[vdW-DF2] 6H-ZnSe [P63mc], started as P63mc: energy difference ΔE with respect to the wurtzite phase = 0.04 meV per atom
[r2SCAN+D3(BJ)] GaN (gallium nitride) [P63/mmc, #194]: energy difference ΔE with respect to the wurtzite phase = 529.8 meV per atom
[PET-OMat-S+D3(BJ) (machine-learned potential)] wurtzite magnesium telluride, optimized starting from the Cmc2_1 phase: energy difference ΔE with respect to the wurtzite phase = 0.11 meV per atom
[PET-OMAD-S (machine-learned potential)] NiAs-type aluminum arsenide [P63/mmc, #194]: energy difference ΔE with respect to the wurtzite phase = 166.6 meV per atom
[WC] ZnTe (zinc telluride) [R3m, #160]: energy difference ΔE with respect to the wurtzite phase = -3.61 meV per atom
[DFT-r2SCAN] AlN (aluminum nitride) [P-6m2, #187]: energy difference ΔE with respect to the wurtzite phase = 884.8 meV per atom
[DFT (LDA)] BP (boron phosphide) [P-6m2, #187], input structure in space group P-6m2 (remark: doubtful: it includes the strain energy of another functional's geometry): energy difference ΔE with respect to the wurtzite phase = 470.5 meV per atom
[PBE+D3(BJ)] CdS (cadmium sulfide) [P-6m2, #187]: energy difference ΔE with respect to the wurtzite phase = 261.7 meV per atom
[DFT-r2SCAN] GaSb (gallium antimonide): energy difference ΔE with respect to the wurtzite phase = -12.38 meV per atom
[PBE+D4] ZnO (zinc oxide) [P63/mmc, #194]: energy difference ΔE with respect to the wurtzite phase = 269.5 meV per atom
[rVV10] SOD-magnesium oxide: energy difference ΔE with respect to the wurtzite phase = 90.05 meV per atom
[PET-OMat-S (machine-learned potential)] B1 aluminum phosphide: energy difference ΔE with respect to the wurtzite phase = 281.4 meV per atom
[optB88-vdW] WC-type niobium nitride (remark: doubtful: it includes the strain energy of another functional's geometry): energy difference ΔE with respect to the wurtzite phase = -411.5 meV per atom
[DFT-r2SCAN] c-boron nitride (remark: doubtful: it includes the strain energy of another functional's geometry): energy difference ΔE with respect to the wurtzite phase = -19.50 meV per atom
[DFT-PBEsol] wurtzite cadmium selenide, optimized starting from the Cmc2_1 phase: energy difference ΔE with respect to the wurtzite phase = 0.00 meV per atom